{"compound": "(2×1)-reconstructed Ge(100) carrying one H on every dimer atom", "system": "etch step (*Ge)2(*GeH)GeF + F(g) → (*Ge)2GeF2 + *GeH• (F• breaking the Ge-Ge dimer bond), 1.28 nm² cell", "method": "rev-vdW-DF2//r²SCAN+rVV10", "remark": "not checked against measurements", "reaction energy referenced to the separated reactants [eV]": -3.54}
{"compound": "step CH3OH* + O* → CH3O* + OH* on Mo(110) with a preadsorbed O coverage of 6.2 nm⁻²", "system": "1.12 nm² cell", "method": "optB88-vdW//rev-vdW-DF2", "remark": "not checked against measurements", "reaction energy E_rxn, non-interacting separate adsorbates [eV]": -0.50}
{"compound": "Ir(100): cyclo[CH2CH2CH2CH2CH2CH2]* → cyclo[CH2CH2CH2CH2CH2CH]* + H*", "method": "optB88-vdW//rev-vdW-DF2", "remark": "not checked against measurements", "reaction energy E_rxn, non-interacting separate adsorbates [eV]": -0.23}
{"compound": "a-Si:H with 10 at.% H (H12Si108 model)", "system": "reaction Si-Si + H2S → Si-SH + H-Si of one molecule with one Si-Si bond, at one 2.41 Å bond picked as typical, with the attacked Si bonded to 4 Si, and the leaving Si to 4 Si at angles of 90°, 107° and 118° to the bond", "method": "r²SCAN+rVV10", "remark": "this method missed its lab check on reaction energies; a learned potential made the glass; some cells of the glass have a lower form", "overall reaction energy from the free gas molecule and guest-free glass to the product (negative if downhill) [eV]": -0.32}
{"compound": "the reaction Al(C2H5)3* + ZrCpCl3* → Al(C2H5)3Cl* + ZrCpCl2* on Al-terminated D023-ZrAl3(110)", "method": "optB88-vdW//rev-vdW-DF2", "remark": "this method puts whole depositions too far uphill", "reaction energy E_rxn, non-interacting separate adsorbates [eV]": -0.16}
{"compound": "Si(110) surface with each topmost Si atom bonded to one H atom", "system": "etch step (*Si)(*SiH)SiI2 → the surface without it + SiI2(g) (SiI2 leaving; once the site has reacted with 1 HI), 1.25 nm² cell", "method": "r²SCAN+rVV10", "remark": "not checked against measurements", "reaction energy to the adsorbed products, before desorption [eV]": 0.35}
{"compound": "clean (111) surface of Cu", "system": "reaction F* + SiMe3* → SiMe3F (ligand's removal by a reducing agent's fragment; following SiMe3F → SiMe3* + F*; the grafted Si is bonded to three Cu of the surface), 0.88 nm² cell", "method": "RPBE//r²SCAN+rVV10", "remark": "not checked against measurements", "reaction energy ΔE_r to the isolated products [eV]": -1.91, "reaction energy to the adsorbed products, before desorption [eV]": -1.57, "E_des of the gaseous product [eV]": -0.34}
{"compound": "a-SiO2 slab with a surface OH concentration of 4.1 per nm²", "system": "reaction O-H* + Zr(NMe2)4 → O-Zr(NMe2)3* + HNMe2 (first ligand exchange), 1.45 nm² cell", "method": "r²SCAN+rVV10", "remark": "not checked against measurements; one patch of a glass that a learned potential made; other bonds change too", "reaction energy with reactants and products at infinite separation [eV]": -1.64, "reaction energy ΔE_r before product desorption, referenced to the separated reactants [eV]": -2.50, "desorption energy E_des of the gaseous product [eV]": 0.86}
{"compound": "*SiClI → *SiCl + *I on the Co/Si-terminated CoSi2(110) facet", "method": "RPBE//rev-vdW-DF2", "remark": "not checked against measurements", "reaction energy E_rxn, non-interacting separate adsorbates [eV]": -0.64}
{"compound": "the reaction Rh(EtCp)(cod)* + O* → Rh(EtCp)* + cyclo[CH(O)CH2CH2CHCHCH2CH2CH]* on Rh(211)", "system": "cod: 1,5-cyclooctadiene", "method": "optB88-vdW//rev-vdW-DF2", "remark": "this method puts whole depositions too far uphill; an adsorbate's ring lies on the surface, and has nearly left its metal", "reaction energy E_rxn, non-interacting separate adsorbates [eV]": -0.84}
{"compound": "hydrogenated amorphous carbon with 36 atomic percent hydrogen (simulated as C96H54)", "system": "reaction C=C + HCl → C(Cl)-CH of one molecule with one C=C bond, at one 1.36 Å bond picked as typical, with the attacked C bonded to 3 C, and the double bond's other C to 3 C at angles of 117° and 117° to the bond", "method": "r²SCAN+rVV10", "remark": "this method missed its lab check on reaction energies; the glass is a bond-switching model", "overall reaction energy from the free gas molecule and guest-free glass to the product (negative if downhill) [eV]": 1.25}
{"compound": "reaction Sc(CH3C(O)CHC(CH2)O)* → Sc* + CH3C(O)CHC(CH2)O* on Sc/Si-terminated ScSi(010) (axes c < a < b)", "method": "optB88-vdW//rev-vdW-DF2", "remark": "this method puts whole depositions too far uphill", "reaction energy E_rxn, non-interacting separate adsorbates [eV]": 1.55}